{"compound": "Ti-site-substituted SrTiO3 in the perovskite structure (4 Sn per 8 f.u.)", "system": "single SQS, relaxed to zero stress", "method": "LDA", "remark": "not checked against measurements", "energy measured from the phase-separated perovskites 0.5 SrTiO3 + 0.5 SrSnO3 [meV per formula unit]": 49.4}